formula & case & method & remark & surface stress along the cell's 5.04 Å edge (positive if tensile) [N/m] & surface stress perpendicular to the cell's 5.04 Å edge (positive if tensile) [N/m] & magnitude of the shear surface stress along the cell's 5.04 Å edge [N/m] \\
\hline
a free-standing (110) film of 3 cation layers cut from polar orthorhombic (Pca21) HfO2 & polar axis c, bare & r2SCAN+rVV10 & not checked against measurements; it may have no barrier to the lower form; only metastable & -1.73 & 3.74 & 0.58 \\